[r2SCAN+SOC] V4W5 in C2/m, (010) surface plane, 4.3 Å slab: calculated band-gap energy = 0.00 eV
[HSE12] AgBS2, (001)-oriented film, ~9 Å thick, indexed on the ordered crystal's axes, outermost S replaced by O: calculated band-gap energy = 3.21 eV
[GGA-PBEsol] CuHg2GaS4 in I-42m: calculated band-gap energy = 0.00 eV
[HSE] BaV2CoO8 in P-3, (10-10) surface plane, 4.5 Å slab: calculated band-gap energy = 2.16 eV